Calculated properties

| Crystal | System | Functional | Remark | Result |
|---|---|---|---|---|
| amorphous In-Ga-O with In:Ga = 1:2 | O atom (bonded to 1 In and 3 Ga; 2.59 Å from the defect) at interstitial H (charge -1; as H on metal; nearest metals Ga at 1.5 Å, Ga at 1.9 Å, Ga at 2.8 Å, In at 3.0 Å and Ga at 3.1 Å) | HSE06 on r²SCAN geometries | such values missed their lab check; a learned potential made the glass; usually not the lowest form at this charge | ¹⁷O C_Q 1.92 MHz |
| an N dangling bond (backed by three Ga) near the interface of HfO2 on GaN(0001) | 1.2 Å into the GaN from interface 2, the N face, (000-1), of GaN against HfO2, total charge 0, reaction: N• + H2 → N-H + H | HSE06 + transition-state theory with a kT/h prefactor | one path at one site in one model; the released atom ends up bonded, not free; the products have a lower arrangement; not checked against measurements | log10 of the reverse-reaction rate per second with zero-point vibrational energy correction, 125 °C -15.0; log10 of the reverse-reaction rate per second with zero-point vibrational energy correction, 400 °C -3.3 |
| amorphous Ga-Zn-O with Ga:Zn = 5:1 | O atom (bonded to 2 Ga and 1 Zn; 3.80 Å from the defect) at interstitial H (charge +1; as a hydroxyl; nearest metals Ga at 2.4 Å, Zn at 2.5 Å, Ga at 3.0 Å, Ga at 3.1 Å and Ga at 3.2 Å) | HSE06 on r²SCAN geometries | such values missed their lab check; a learned potential made the glass | ¹⁷O C_Q 5.56 MHz |
| AlN, layered hexagonal, buckling suppressed by constraint, cation-site dopants Mg (16.7%) and Zr (16.7%) | pinned to the wurtzite polymorph's (0001) surface mesh, biaxial in-plane strain of -2%, cation disorder from a single Al₃₂Mg₈Zr₈N₄₈ SQS | r²SCAN+rVV10 | - | cell volume normalised by the number of cation sites 20.40 Å3; c/a lattice parameter ratio 1.468; average in-plane stress (positive = tensile, negative = compressive) -37.5 GPa |